Relaxed structures from a DFT study of CF2 adsorbed on fluorinated α-Al2O3(1-102), with 8.2 terminal F and 8.2 bridging F per nm²

They can include metastable forms and reference structures, such as a clean host or a free molecule. Learned potentials proposed many of the starting structures, and made any amorphous part.

A slab (Al60CF42O70), relaxed in r2SCAN+rVV10 with the first 60 atoms held:
173
Lattice="10.7983 0 0 0.6738 11.2722 0 0 0 29" pbc="T T F"
F 8.85 0.266 5
F 0.411 1.904 5.001
F 4.666 2.52 5.001
F 7.024 4.159 5.001
F 0.482 4.775 5.001
F 2.84 6.413 5.001
F 7.095 7.029 5
F 9.453 8.667 5.001
F 2.911 9.284 5.001
F 5.269 10.922 5.001
F 1.98 0.335 6.452
F 6.678 0.714 6.452
F 8.594 2.59 6.452
F 2.493 2.968 6.452
F 4.409 4.844 6.452
F 9.107 5.222 6.452
F 11.023 7.099 6.452
F 4.922 7.477 6.452
F 6.838 9.353 6.452
F 0.738 9.731 6.452
Al 8.525 0.551 6.565
Al 0.829 1.789 6.566
Al 4.34 2.805 6.566
Al 7.442 4.043 6.566
Al 10.954 5.06 6.566
Al 3.258 6.297 6.566
Al 6.769 7.314 6.565
Al 9.871 8.552 6.565
Al 2.585 9.569 6.565
Al 5.686 10.806 6.566
O 10.213 0.896 7.395
O 4.372 1.134 7.395
O 6.029 3.15 7.395
O 10.986 3.389 7.395
O 1.844 5.405 7.395
O 6.801 5.643 7.395
O 8.458 7.659 7.395
O 2.617 7.898 7.395
O 4.273 9.914 7.395
O 9.231 10.152 7.395
Al 2.865 0.33 8.176
Al 6.187 1.45 8.176
Al 9.479 2.585 8.176
Al 2.002 3.704 8.176
Al 5.295 4.839 8.176
Al 8.616 5.959 8.176
Al 1.11 7.094 8.176
Al 4.431 8.213 8.176
Al 7.724 9.348 8.176
Al 11.045 10.468 8.176
O 8.004 1.367 8.489
O 1.796 1.802 8.488
O 3.819 3.622 8.489
O 8.411 4.057 8.489
O 10.433 5.876 8.489
O 4.226 6.311 8.489
O 6.248 8.13 8.489
O 10.84 8.565 8.489
O 2.063 10.385 8.489
O 6.655 10.82 8.489
O 3.736 8.487 9.849
O 10.342 10.742 9.849
O 4.161 11.178 9.848
O 5.496 1.723 9.856
O 10.09 2.163 9.852
O 1.304 3.982 9.85
O 5.91 4.406 9.852
O 7.922 6.239 9.853
O 1.724 6.663 9.851
O 8.332 8.925 9.854
Al 8.595 0.927 10.192
Al 1.108 2.045 10.186
Al 4.405 3.179 10.188
Al 7.725 4.302 10.193
Al 11.019 5.443 10.191
Al 3.541 6.561 10.194
Al 6.83 7.702 10.194
Al 10.147 8.822 10.192
Al 2.648 9.942 10.197
Al 5.968 11.07 10.194
O 7.101 0.102 10.932
O 1.215 0.338 10.861
O 2.914 2.352 10.904
O 7.848 2.6 10.929
O 9.527 4.604 10.915
O 3.663 4.851 10.923
O 5.343 6.849 10.893
O 10.274 7.113 10.914
O 1.151 9.105 10.905
O 6.09 9.373 10.924
Al 3.022 0.626 11.614
Al 6.355 1.748 11.647
Al 9.665 2.899 11.63
Al 2.155 4.013 11.624
Al 5.47 5.161 11.625
Al 8.778 6.289 11.62
Al 1.289 7.413 11.631
Al 4.583 8.543 11.639
Al 11.236 10.775 11.64
Al 7.89 9.669 11.653
O 4.85 0.558 12.003
O 9.468 0.969 11.974
O 0.671 2.796 11.986
O 5.276 3.218 11.974
O 7.283 5.051 11.979
O 1.08 5.476 11.976
O 3.092 7.291 11.98
O 7.695 7.742 11.982
O 9.704 9.558 11.98
O 3.497 9.983 11.969
O 2.29 0.88 13.219
O 2.747 3.595 13.346
O 9.373 5.842 13.324
O 0.6 7.651 13.342
O 5.199 8.017 13.278
O 0.998 10.331 13.332
O 6.964 1.368 13.372
O 8.987 3.14 13.358
O 4.783 5.381 13.357
O 7.203 9.941 13.371
Al 8.806 1.233 13.637
Al 1.334 2.287 13.646
Al 4.56 3.503 13.603
Al 7.933 4.631 13.637
Al 0.381 5.768 13.636
Al 6.968 8.022 13.647
Al 10.347 9.139 13.644
Al 5.303 0.089 13.714
Al 3.729 6.908 13.662
Al 2.883 10.382 13.748
O 6.436 3.837 14.425
O 0.552 4.071 14.447
O 2.207 6.07 14.44
O 7.183 6.323 14.438
O 8.818 8.34 14.428
O 4.637 10.444 14.38
O 9.592 10.842 14.441
O 10.591 1.571 14.467
O 4.733 1.877 14.5
O 2.995 8.535 14.484
Al 6.505 2.133 15.065
Al 9.955 3.172 15.246
Al 2.216 4.403 15.168
Al 5.783 5.442 15.202
Al 1.569 7.689 15.247
Al 8.149 9.949 15.187
Al 8.856 6.691 15.251
Al 11.293 11.15 15.289
F 6.334 0.159 15.383
F 4.087 4.167 15.386
F 8.799 4.615 15.373
F 10.679 6.479 15.371
F 4.611 6.816 15.384
F 6.474 8.723 15.371
Al 4.619 8.977 15.367
F 11.171 9.093 15.389
F 2.23 10.9 15.394
F 8.253 2.025 15.463
F 2.286 2.441 15.455
Al 3.958 1.995 16.248
F 5.733 2.346 16.647
F 10.187 0.203 16.833
F 10.4 3.104 16.822
F 2.103 4.593 16.83
F 6.088 5.142 16.788
F 8.503 6.89 16.83
F 1.894 7.467 16.833
F 8.492 9.826 16.78
F 3.744 0.491 16.852
F 4.373 9.004 16.974
C 3.31 3.095 17.915
F 3.976 3.974 18.544
F 2.311 2.709 18.597

A slab (Al60CF42O70), relaxed in r2SCAN+rVV10 with the first 60 atoms held:
173
Lattice="10.7983 0 0 0.6738 11.2722 0 0 0 29" pbc="T T F"
F 8.85 0.266 5
F 0.411 1.904 5.001
F 4.666 2.52 5.001
F 7.024 4.159 5.001
F 0.482 4.775 5.001
F 2.84 6.413 5.001
F 7.095 7.029 5
F 9.453 8.667 5.001
F 2.911 9.284 5.001
F 5.269 10.922 5.001
F 1.98 0.335 6.452
F 6.678 0.714 6.452
F 8.594 2.59 6.452
F 2.493 2.968 6.452
F 4.409 4.844 6.452
F 9.107 5.222 6.452
F 11.023 7.099 6.452
F 4.922 7.477 6.452
F 6.838 9.353 6.452
F 0.738 9.731 6.452
Al 8.525 0.551 6.565
Al 0.829 1.789 6.566
Al 4.34 2.805 6.566
Al 7.442 4.043 6.566
Al 10.954 5.06 6.566
Al 3.258 6.297 6.566
Al 6.769 7.314 6.565
Al 9.871 8.552 6.565
Al 2.585 9.569 6.565
Al 5.686 10.806 6.566
O 10.213 0.896 7.395
O 4.372 1.134 7.395
O 6.029 3.15 7.395
O 10.986 3.389 7.395
O 1.844 5.405 7.395
O 6.801 5.643 7.395
O 8.458 7.659 7.395
O 2.617 7.898 7.395
O 4.273 9.914 7.395
O 9.231 10.152 7.395
Al 2.865 0.33 8.176
Al 6.187 1.45 8.176
Al 9.479 2.585 8.176
Al 2.002 3.704 8.176
Al 5.295 4.839 8.176
Al 8.616 5.959 8.176
Al 1.11 7.094 8.176
Al 4.431 8.213 8.176
Al 7.724 9.348 8.176
Al 11.045 10.468 8.176
O 8.004 1.367 8.489
O 1.796 1.802 8.488
O 3.819 3.622 8.489
O 8.411 4.057 8.489
O 10.433 5.876 8.489
O 4.226 6.311 8.489
O 6.248 8.13 8.489
O 10.84 8.565 8.489
O 2.063 10.385 8.489
O 6.655 10.82 8.489
O 5.49 1.726 9.849
O 5.908 4.412 9.85
O 7.921 6.236 9.85
O 3.736 8.49 9.85
O 8.338 8.92 9.85
O 4.151 11.175 9.85
O 10.094 2.157 9.851
O 1.308 3.981 9.852
O 1.723 6.665 9.852
O 10.351 10.745 9.851
Al 8.59 0.929 10.191
Al 1.109 2.052 10.192
Al 4.405 3.184 10.191
Al 7.723 4.304 10.191
Al 11.019 5.438 10.191
Al 3.538 6.56 10.191
Al 6.835 7.692 10.191
Al 10.152 8.814 10.191
Al 2.649 9.947 10.191
Al 5.966 11.069 10.19
O 7.099 0.092 10.909
O 1.23 0.347 10.911
O 2.914 2.35 10.915
O 7.843 2.598 10.904
O 9.529 4.601 10.907
O 3.659 4.855 10.912
O 5.344 6.857 10.91
O 10.275 7.109 10.913
O 1.159 9.111 10.914
O 6.089 9.364 10.91
Al 3.037 0.643 11.631
Al 6.354 1.764 11.629
Al 9.651 2.897 11.631
Al 2.168 4.021 11.635
Al 5.469 5.153 11.63
Al 8.782 6.272 11.631
Al 1.282 7.405 11.635
Al 4.598 8.53 11.63
Al 7.895 9.661 11.631
Al 11.21 10.784 11.632
O 4.85 0.536 11.973
O 9.454 0.968 11.977
O 0.668 2.794 11.98
O 5.267 3.221 11.972
O 7.282 5.045 11.973
O 1.081 5.475 11.98
O 3.096 7.301 11.973
O 7.696 7.731 11.973
O 9.71 9.554 11.972
O 3.511 9.986 11.974
O 2.346 0.894 13.331
O 6.936 1.325 13.326
O 8.955 3.141 13.317
O 2.757 3.59 13.345
O 4.781 5.402 13.329
O 9.372 5.833 13.327
O 0.594 7.66 13.338
O 5.187 8.092 13.33
O 7.207 9.91 13.332
O 1.001 10.35 13.337
Al 5.468 0.111 13.646
Al 8.751 1.26 13.65
Al 4.584 3.499 13.647
Al 7.905 4.607 13.645
Al 3.717 6.875 13.645
Al 7.003 8.007 13.648
Al 10.316 9.125 13.645
Al 2.82 10.265 13.648
Al 1.277 2.361 13.653
Al 0.379 5.751 13.654
O 4.73 1.799 14.432
O 6.39 3.813 14.429
O 2.205 6.074 14.421
O 7.162 6.309 14.429
O 8.816 8.323 14.431
O 2.978 8.564 14.428
O 4.632 10.58 14.43
O 9.587 10.818 14.421
O 10.576 1.57 14.456
O 0.547 4.049 14.46
Al 2.263 4.405 15.225
Al 1.563 7.672 15.249
Al 11.277 11.146 15.24
Al 3.324 0.903 15.266
Al 6.412 2.146 15.27
Al 9.964 3.15 15.348
Al 5.757 5.415 15.259
Al 8.841 6.652 15.272
Al 4.664 8.91 15.26
Al 8.177 9.926 15.255
F 6.349 0.106 15.369
F 8.251 1.971 15.365
F 2.171 2.35 15.371
F 4.099 4.24 15.369
F 8.778 4.618 15.362
F 10.689 6.491 15.37
F 4.599 6.867 15.367
F 6.51 8.749 15.371
F 11.209 9.131 15.374
F 2.326 10.997 15.371
F 10.266 0.215 16.794
F 3.735 0.781 16.831
F 6.074 2.434 16.83
F 1.934 4.666 16.794
F 6.175 5.3 16.823
F 8.507 6.962 16.829
F 1.971 7.549 16.816
F 4.334 9.188 16.825
F 8.603 9.821 16.819
C 10.163 3.158 17.338
F 10.163 4.461 17.748
F 0.47 2.584 17.846
F 9.097 2.58 17.939

A slab (Al60F40O70), relaxed in r2SCAN+rVV10 with the first 60 atoms held:
170
Lattice="10.7983 0 0 0.6738 11.2722 0 0 0 29" pbc="T T F"
F 8.85 0.266 5
F 0.411 1.904 5.001
F 4.666 2.52 5.001
F 7.024 4.159 5.001
F 0.482 4.775 5.001
F 2.84 6.413 5.001
F 7.095 7.029 5
F 9.453 8.667 5.001
F 2.911 9.284 5.001
F 5.269 10.922 5.001
F 1.98 0.335 6.452
F 6.678 0.714 6.452
F 8.594 2.59 6.452
F 2.493 2.968 6.452
F 4.409 4.844 6.452
F 9.107 5.222 6.452
F 11.023 7.099 6.452
F 4.922 7.477 6.452
F 6.838 9.353 6.452
F 0.738 9.731 6.452
Al 8.525 0.551 6.565
Al 0.829 1.789 6.566
Al 4.34 2.805 6.566
Al 7.442 4.043 6.566
Al 10.954 5.06 6.566
Al 3.258 6.297 6.566
Al 6.769 7.314 6.565
Al 9.871 8.552 6.565
Al 2.585 9.569 6.565
Al 5.686 10.806 6.566
O 10.213 0.896 7.395
O 4.372 1.134 7.395
O 6.029 3.15 7.395
O 10.986 3.389 7.395
O 1.844 5.405 7.395
O 6.801 5.643 7.395
O 8.458 7.659 7.395
O 2.617 7.898 7.395
O 4.273 9.914 7.395
O 9.231 10.152 7.395
Al 2.865 0.33 8.176
Al 6.187 1.45 8.176
Al 9.479 2.585 8.176
Al 2.002 3.704 8.176
Al 5.295 4.839 8.176
Al 8.616 5.959 8.176
Al 1.11 7.094 8.176
Al 4.431 8.213 8.176
Al 7.724 9.348 8.176
Al 11.045 10.468 8.176
O 8.004 1.367 8.489
O 1.796 1.802 8.488
O 3.819 3.622 8.489
O 8.411 4.057 8.489
O 10.433 5.876 8.489
O 4.226 6.311 8.489
O 6.248 8.13 8.489
O 10.84 8.565 8.489
O 2.063 10.385 8.489
O 6.655 10.82 8.489
O 1.305 3.983 9.849
O 10.344 10.741 9.849
O 4.157 11.177 9.847
O 5.496 1.725 9.853
O 10.088 2.161 9.85
O 5.911 4.408 9.852
O 7.922 6.237 9.853
O 1.724 6.663 9.852
O 3.737 8.49 9.851
O 8.334 8.922 9.853
Al 8.595 0.925 10.19
Al 1.106 2.047 10.184
Al 4.404 3.179 10.188
Al 7.726 4.304 10.192
Al 11.021 5.442 10.191
Al 3.54 6.563 10.195
Al 6.831 7.698 10.193
Al 10.151 8.819 10.193
Al 2.649 9.946 10.197
Al 5.964 11.069 10.192
O 7.102 0.1 10.929
O 1.216 0.341 10.867
O 2.911 2.352 10.905
O 7.848 2.6 10.925
O 9.528 4.603 10.914
O 3.662 4.851 10.92
O 5.345 6.852 10.897
O 10.276 7.11 10.914
O 1.155 9.105 10.905
O 6.091 9.37 10.922
Al 3.016 0.632 11.623
Al 6.355 1.752 11.64
Al 9.655 2.898 11.629
Al 2.161 4.014 11.627
Al 5.473 5.161 11.622
Al 8.785 6.282 11.627
Al 1.289 7.412 11.636
Al 4.583 8.544 11.642
Al 7.896 9.664 11.644
Al 11.235 10.775 11.642
O 4.849 0.549 11.984
O 9.468 0.968 11.975
O 0.661 2.802 11.976
O 5.273 3.218 11.973
O 7.286 5.047 11.981
O 1.085 5.473 11.98
O 3.095 7.295 11.978
O 7.698 7.735 11.98
O 9.707 9.555 11.978
O 3.503 9.992 11.981
O 2.28 0.896 13.239
O 4.781 5.39 13.339
O 9.382 5.83 13.33
O 0.602 7.648 13.341
O 5.199 8.037 13.295
O 0.999 10.332 13.33
O 6.961 1.356 13.365
O 8.979 3.134 13.358
O 2.744 3.574 13.351
O 7.209 9.932 13.359
Al 8.805 1.232 13.641
Al 1.306 2.315 13.625
Al 4.548 3.522 13.602
Al 7.928 4.626 13.644
Al 6.981 8.007 13.647
Al 10.35 9.135 13.644
Al 5.334 0.061 13.67
Al 0.399 5.759 13.65
Al 3.726 6.901 13.659
Al 2.874 10.385 13.753
O 4.729 1.831 14.428
O 6.417 3.821 14.424
O 2.21 6.072 14.441
O 7.18 6.306 14.437
O 8.822 8.331 14.422
O 4.643 10.487 14.415
O 9.588 10.838 14.44
O 10.589 1.571 14.477
O 0.578 4.041 14.468
O 2.998 8.544 14.47
Al 6.491 2.126 15.062
Al 5.774 5.428 15.232
Al 8.156 9.934 15.199
Al 9.965 3.169 15.278
Al 2.228 4.433 15.267
Al 8.862 6.678 15.253
Al 1.577 7.694 15.256
Al 4.635 8.955 15.332
Al 11.285 11.148 15.305
F 6.325 0.158 15.383
F 4.103 4.213 15.375
F 8.801 4.607 15.374
F 10.689 6.472 15.374
F 4.622 6.825 15.386
F 6.497 8.725 15.361
F 11.169 9.098 15.382
F 2.229 10.91 15.399
F 8.224 2.019 15.471
F 2.394 2.461 15.595
Al 3.939 1.707 16.066
F 5.563 2.292 16.608
F 10.162 0.2 16.838
F 6.156 5.119 16.792
F 8.502 6.909 16.823
F 1.922 7.539 16.839
F 8.496 9.833 16.79
F 10.364 3.077 16.854
F 2.028 4.701 16.865
F 4.41 9.056 16.936
F 3.577 0.536 17.112
